Q: What does r2SCAN+rVV10 give for PdS6F2 (C2/m)?
A: The Pd-site bond length averaged over the 2 nearest neighbours is 1.954 Å.

Task: estimate the rVV10 result for TiZrTaSe6 (P3m1) (under biaxial strain of +0.75% in the (0001) plane).
Answer: N(E) within ~0.2 eV of EF 0.435 states/eV per atom, E(ε) − E(0) 1.062 meV atom⁻¹ and mean in-plane stress σ∥ (positive = tensile) 0.886 GPa

Q: What does r2SCAN+rVV10 give for Rh2CuGa (Fm-3m)?
A: The volume is 12.9 Å³/atom.

Q: What does DFT (PBEsol) give for Zr2Si2SeS (P4mm) (remark: doubtful)?
A: The ΔH_mix relative to ZrSiS (P4/nmm) and ZrSiSe (P4/nmm) is 10.34 meV atom⁻¹.